Calculated properties

SevenNet-l3i5 (machine-learned potential) run on cubic double perovskite Sr₂AlTaO₆, neutral antisite Al on the Ta sublattice, 40-atom cell, from the pure elements finished: formation energy = 4.77 eV
r²SCAN run on MnP-type NiSi [Pnma], (001) facet, 8.4 Å film finished: surface energy = 2.04 J/m2
HSE run on Sc₃Al₂InN₆ [Cm] finished: computed band gap = 2.38 eV
PET-OMat-S (machine-learned potential) run on Pt₃NiAl₆ [P3m1] finished: volume = 15.7 Å³/atom
GGA-PBE run on TiPdGe [P6̄2m] finished: formation energy = -0.68 eV/atom
GGA-PBEsol run on rocksalt PbTe [Fm3̄m], neutral antisite Pb on the Te sublattice, 32-atom cell, Pb-rich finished: formation energy = 1.36 eV
GGA-PBE run on In₃NAs₂ [P3m1] finished: density of states within about 0.2 eV of the Fermi level = 0.130 states/eV per atom
HSE06@PBE run on beta-Si₃N₄, (0001) facet, 5.8 Å film finished: electron affinity = 3.35 eV; vs experimental value: Si3N4 (amorphous): electron affinity 2.1 eV